Calculated properties

L12 NbRu3, -0.8% biaxial strain in the (111) plane by PET-OMat-S (machine-learned potential) => strain energy 3.057 meV atom⁻¹, average in-plane stress (σ_xx + σ_yy)/2 (tensile > 0) -4.223 GPa